The B<sub>C</sub> defect in zinc-blende silicon carbide (3C polytype, charge +1, spin 1, about C3v symmetry, nucleus: B with 4 Si at 1.93 to 2.02 Å, part of the defect and with the most spin) was studied in DD-PBE0 on HSE06 geometries (remark: the ground state is unsure), where its isotropic ¹¹B hyperfine coupling a equals 5.40 MHz, its axial ¹¹B hyperfine coupling b (A∥ = a + 2b) equals -10.4 MHz, its quadrupole coupling eQVzz/h of ¹¹B equals -2.01 MHz and its net spin on the atom (in its Voronoi cell) equals 0.572 electrons.

Within r²SCAN on HSE06 geometries, the B<sub>i</sub> defect in boron nitride (space group F-43m) (charge +2, spin 1/2, about C3v symmetry, nucleus: B with 4 N at 1.53 to 1.60 Å, 2.33 Å from the atom with the most spin, mean of 3 alike) (remark: this charge is never the stable one; in a test radical the isotropic part was over 25% off the all-electron value) is found to have an isotropic ¹¹B hyperfine coupling a of 24.1 MHz and an axial ¹¹B hyperfine coupling b (A∥ = a + 2b) of 2.60 MHz.